First-principles data

- Pd3PtIn2 (Cmmm): r²SCAN nearest neighbours (Pd–In) 2.74 Å, nearest neighbours (Pt–In) 2.81 Å
- LaYRu2Sn2 (Cm): r²SCAN nearest neighbours (La–Ru) 2.56 Å, nearest neighbours (Ru–Sn) 2.64 Å, nearest neighbours (Y–Ru) 2.66 Å
- rhombohedral Sn2Co3Ti2 (R3m): r²SCAN nearest neighbours (Co–Sn) 2.54 Å, nearest neighbours (Ti–Co) 2.55 Å
- orthorhombic HgSrNa2Sb2 (Pmc21): r2SCAN+rVV10 nearest neighbours (Hg–Sb) 2.89 Å, nearest neighbours (Na–Sb) 3.07 Å, nearest neighbours (Sr–Sb) 3.30 Å